First-principles data

At the r2SCAN level, a Se_Bi⁰ center in monoclinic InBi2Se4I [C2/m, monoclinic] (24 atoms per supercell) shows an average outward displacement of the defect's nearest neighbors of 0.024 Å and a maximum host-atom displacement of 0.295 Å.

At the r2SCAN level, Sb substituting for Te (site 5 of 6) in MgCd4ZnTe6 [P3m1] (16.7% Sb) shows a cell length a of 4.510 Å, a lattice parameter c of 22.93 Å, a mean distance between the dopant and its 4 nearest neighbours of 2.851 Å and a relative variation of the volume per atom of -0.722 %.

According to TASK, a neutral As-on-Al antisite (site 4 of 7) in Al7P6As [R3m] (56-atom cell) has a calculated ε(lowest unoccupied) − ε(highest occupied) of 0.467 eV.

At the LDA level, an Ag_Al⁰ center (next to 3 Ag and 9 Al) in monoclinic Ag3Al5 intermetallic [P2/m, monoclinic] (32-atom host supercell, Ag-rich regime) (remark: doubtful: it includes the strain energy of another functional's geometry) shows an energy of formation of -0.1 eV.

At the PBEsol level, Ta substituting for V in Zr2V3Ir [R-3m] (1 in 12) shows a substitution energy E_sub of 0.2 eV.

At the PET-OMat-S (machine-learned potential) level, the (11-20) face of trigonal Co2AgAl intermetallic [P3m1, trigonal] (8.1 Å thick film) shows a surface energy γ of 1.2 J/m^2.

According to HSE06, a (11-20) film of ScAuIn (about 9 Å thick, with Ga for the outermost In) has an E_vac − E_F of 4.1 eV.

At the r2SCAN level, tetragonal magnesium hafnium nitride (MgHf4N5) [I4/m, tetragonal] shows a formation energy per atom of -1.9 eV atom⁻¹.